crystal  symmetry  case  theory  remark  result
Pt3Te2Se4  C2/m  -  optB86b-vdW  -  volume 22.1 Å³/atom
tetragonal Y2AuIn  P4/mmm  -  DFT-PBE  -  shear modulus 31 GPa; Young's modulus 81 GPa
orthorhombic NiTa2O6  Immm  -  DFT-PBE  -  formation energy -2.29 eV/atom
hexagonal Sr2ZrGeO6  P63/mmc  -  DFT-r2SCAN  -  density 5.55 g/cm³; cohesive energy 6.04 eV/atom
V3CoB4  Immm  -  DFT-PBE  -  density 5.54 g/cm³; energy above competing phases 364 meV/atom; cohesive energy 6.15 eV/atom; states at Fermi level 0.52 per eV per atom
tetragonal NaYSF2  P4mm  -  DFT-r2SCAN  -  volume 17.8 Å³/atom
monoclinic FePO4·H2O  C2/c  -  r²SCAN+U+rVV10  -  magnetic moment 0.00 μB/atom
cubic KPt2  Fd-3m  -  DFT-PBE  -  volume 20.0 Å³/atom
monoclinic FeThI5Br  Cc  transition: Néel  r²SCAN+U fit to orders  -  Curie-Weiss temperature by the fit to orders -2 K
double perovskite Cs2KInF6  -  -  DFT-HSE06  -  formation energy -2.86 eV/atom
orthorhombic SrMnO2  Cmcm  -  DFT-r2SCAN  -  largest atomic moment 3.64 μB; magnetisation 0.42 T
orthorhombic HoO(OH)  Pmn21  -  DFT-PBEsol  without LO-TO splitting  highest zone-center phonon 3567 cm-1